DFT results

r2SCAN predicts that Rb2Pt3S4 [Fmmm] has a magnetic moment per atom of 0.00 Bohr magnetons per atom.